DFT results

Formula & Space group & System & Theory & Result \\
\hline
VMo & Fd-3m, No. 227 & - & r2SCAN & density of states within about 0.4 eV of the Fermi level 0.877 states/eV per atom \\
Ga4Te3S & P-3m1 & Zn substituting for Ga (site 2 of 4), 1 in 24 & r2SCAN+D3(BJ) & lattice constant a 3.971 Å; lattice constant c 32.70 Å; mean distance from the doped site to its 4 nearest neighbours 2.546 Å; change in volume per atom -0.780 % \\
CaLaSe2 & I4_1/amd, No. 141 & - & LDA & calculated band gap 0.0 eV \\
SrAl4O7 & C2/c, No. 15 & Ni_Al (site 1 of 2), 1 in every 8 substituted & HSE06 & substitution energy 5.9 eV \\
ordered In0.75Al0.25N & Pc, No. 7 & neutral V_N (site 2 of 4), supercell size: 32 atoms & PBEsol & calculated widest gap near the Fermi level 1.454 eV; calculated gap between filled and empty levels 0.000 eV \\
(001) CdSnGe2O6 surface & C2/c, No. 15 & slab thickness = 10.5 Å & LDA & calculated smallest direct gap 1.566 eV \\
B6P2AsSb3 & P3m1, No. 156 & neutral V_B (next to 3 As and 1 Sb), supercell size: 48 atoms & HSE06 & calculated gap between filled and empty levels 0.000 eV \\
ScPd5Ge2 & Immm & - & r2SCAN & density of states within about 0.4 eV of the Fermi level 0.430 states/eV per atom \\